Computed values

| compound | symmetry | case | theory | remark | result |
|---|---|---|---|---|---|
| NaGaVO4 | I-4 | - | PBEsol+SOC | - | net magnetic moment 0.14 μB/atom |
| ZnSiN2 | I-42d | +3% biaxial strain in the (110) plane | LDA | - | energy relative to the unstrained cell 25.06 meV/atom; mean in-plane stress, positive in tension 12.93 GPa |
| AuInSn | P42/mmc | - | optB86b-vdW | - | formation energy -0.19 eV/atom |
| Be2SSe | I-42d, #122 | - | HSE06 | - | theoretical smallest direct gap 3.717 eV |
| CoCu4La2Ni5 | Cmmm, #65 | - | PBEsol | - | net magnetic moment 0.10 μB/atom |
| Sr2Bi2S5 | C2/m | - | r2SCAN | - | volume 28.6 Å³/atom |
| CdPd7 | Fm-3m, #225 | uniaxial strain ∥ [110]: +2.4% | MACE-MPA-0 (machine-learned potential) | - | volume 16.1 Å³/atom |
| InGa5Al2As8 | R3m | - | PBEsol | - | volume 23.4 Å³/atom |
| AlAs3In2 | Cm, #8 | in the unit cell of In2AlSb3 | r2SCAN | - | density of states within about 0.2 eV of the Fermi level 0.324 states/eV per atom |
| C3Nb2W2 | Imm2, #44 | - | PBEsol | without LO-TO splitting | highest zone-center phonon frequency 734 cm-1 |
| AlLaO8Ta2 | P2/m, #10 | - | HSE06 | - | mean distance from the La site to its 6 nearest neighbours 2.368 Å |
| GeSi7 | Amm2, #38 | - | MS2 | - | theoretical band gap 0.95 eV |
| Cd3SSeTe | Imm2, #44 | - | rev-vdW-DF2 | - | hole mass (harmonic mean over directions) 0.117 m_e |
| Al3AsSb2 | P3m1, #156 | under 2 GPa | PBEsol | without LO-TO splitting | highest zone-center phonon frequency 367 cm-1 |
| BeCdSe2 | I-42d, #122 | - | PBEsol | without LO-TO splitting | highest zone-center phonon frequency 501 cm-1 |
| PdSn2 | Fm-3m, #225 | uniaxial strain ∥ [001]: +3% | HSE06 | - | mean Fermi velocity 11.30 10⁵ m/s |